Simulation summary

hexagonal Ga2 P1 Zr6 [P-62m]
functional: GGA-PBEsol
lowest q = 0 optical phonon frequency ν_opt (minus sign if imaginary): 108.1 cm^-1
phonon-limited in-plane resistivity ρab at 300 K: 123.1 μΩ cm
phonon-limited resistivity along the c axis at 300 K: 36.81 μΩ cm
λ: 0.522
mean free path of electrons at 300 K: 2.650 nm

monoclinic As1 Cd2 P3 [C2]
functional: GW (G0W0 from PBE)
calculated Eg: 1.05 eV

cubic BaFeO3 [Pm-3m]
functional: r²SCAN
calculated Eg: 0.00 eV

SrCaLa4In2N2 [I4/mmm]
functional: HSE06
S-wave velocity of the polycrystalline material: 2.796 km s⁻¹
Debye temperature ΘD from the average sound velocity: 307.0 K

orthorhombic Ir1 Ru1 [Pmmn]
functional: AM05
mean atomic volume: 13.6 Å³ per atom

hexagonal Cu3 Sn1 [P6_3/mmc], [1-100]–[11-20] shear strain: +1.5%
functional: r²SCAN
mean distance to the closest neighbouring atom: 2.607 angstrom
shortest Sn–neighbor distance in the first coordination shell: 2.719 angstrom
distance from tin to the furthest atom in its first coordination sphere: 2.788 angstrom

orthorhombic Al3 Cu1 Pt1 Rh1 [Pmm2]
functional: PET-OMAD-S (machine-learned potential)
arithmetic mean of the Voigt and Reuss shear moduli: 24.30 GPa
E_VRH: 68.79 GPa
Hill-averaged Poisson ratio: 0.415
isotropic aggregate VP: 4.684 km s⁻¹
S-wave velocity of the polycrystalline material: 1.781 km s⁻¹
Debye temperature ΘD from the average sound velocity: 238.8 K

orthorhombic Ir1 Ni1 Pt1 Ti1 [Pmmm]
functional: LAK
electronic DOS in a window of about ±0.2 eV centered on the Fermi energy: 0.743 states/eV per atom
mean Fermi velocity ⟨vF⟩: 2.862 10⁵ m/s

1T-VS2
functional: LDA
electronic DOS in a window of about ±0.4 eV centered on the Fermi energy: 0.704 states/eV per atom
largest single-site spin moment (m_max): 0.001 Bohr magnetons
near-EF spin polarization: 5.77 %

monoclinic Ac1 As4 Cs2 La1 Li4 [C2/m]
functional: GGA-PBEsol
remark: doubtful
total (electronic + ionic) dielectric constant: 20.9

monoclinic C4 Cs2 K1 Pt2 Rb1 [Cm], (010) plane strained biaxially by -3%, remaining dimensions unchanged
functional: r²SCAN
remark: without LO-TO splitting
maximum zone-center phonon frequency (no LO-TO splitting): 1951 cm^-1

Zn2Co2N [P4/mmm]
functional: MACE-MPA-0 (machine-learned potential)
remark: doubtful: the cell and its end members may not have kept one structure
alloy formation enthalpy from the Pm-3m parent compounds Co4N and Zn4N: -88.32 meV atom⁻¹

Ag4Al4S5O3 [P1]
functional: GGA-PBEsol
ΔHf: -1.16 eV/atom

tetragonal Nb1 Pt4 [I4/m]
functional: AM05
remark: doubtful: it includes the strain energy of another functional's geometry
ΔHf: -0.51 eV/atom

KNbO3 [Amm2], -0.8% biaxial strain in the (010) plane
functional: optB88-vdW
calculated Eg: 1.98 eV

cubic Al1 Mo1 [Fd-3m]
functional: AM05
calculated Eg: 0.00 eV